- Hg$_2$SnS$_4$ (space group P$\bar{4}$2m), (0 0 1) face: r2SCAN+rVV10 ionization potential (IP) 6.21 eV